DFT results

Compound  Space group  System  Theory  IP [eV]
Ca4Te3S  R3m  (11-20) surface  DFT-r2SCAN  5.28
(3 1 1) BaLa2O4 surface  No. 227  -  DFT-r2SCAN  3.42
(1 0 1) orthorhombic Ag2Se surface  -  -  DFT-r2SCAN  5.43
(0 0 1) monoclinic AlNbO4 surface  -  -  DFT-r2SCAN  7.15
zincospiroffite (Zn2Te3O8)  -  (1 1 1) facet  DFT-r2SCAN  6.53
CaCdSeS  P3m1  (11-20) surface  DFT-r2SCAN  5.35
tilasite (CaMg(AsO4)F)  -  (1 0 0) facet  DFT-r2SCAN  7.30
(0 0 1) Cs2Li3GaO4 surface  No. 72  -  DFT-r2SCAN  2.33
(1 1 0) SrSn3Se4 surface  No. 65  -  DFT-r2SCAN  4.25
Ga2Ge4O10(O2)  No. 2  (0 0 1) facet  r²SCAN+rVV10  7.39
BaZn(BO3)F  P-6  (0001) surface  DFT-r2SCAN  4.64
(0 1 0) CuGaTeS surface  No. 9  -  r²SCAN+rVV10  5.21